Simulation summary

## [Sc(C$_{2}$HO$_{4}$)(H$_{2}$O)$_{5}$]²⁺ complex in water, pentagonal bipyramidal, singlet, ligand bound by 2 carboxyl O, protonated at carboxyl O; ligand, in any protonation state: oxalate
B3LYP-D4/C-PCM with 12 explicit outer waters results
mean scandium–carboxyl oxygen bond length: 2.219 Å
mean Sc–O(aqua) distance: 2.164 Å
number of solute–H···OH₂ hydrogen bonds to the outer waters: 11
number of HOH···solute hydrogen bonds from the outer waters: 3